Calculated properties

Calculations on glassy Si<sub>0.935</sub>N<sub>0.065</sub>:H (23 at.% H, 2.150 g/cm3) with r²SCAN+rVV10 (remark: a learned potential made the glass; this method failed its lab check; its conductivities tend to be low) yield an AF thermal conductivity at 100 K of 0.347 W/m·K, an AF thermal conductivity at 150 K of 0.448 W/m·K, an AF thermal conductivity at 200 K of 0.507 W/m·K, an AF thermal conductivity at 250 K of 0.544 W/m·K, an AF thermal conductivity at 400 K of 0.595 W/m·K and an AF thermal conductivity at 500 K of 0.609 W/m·K.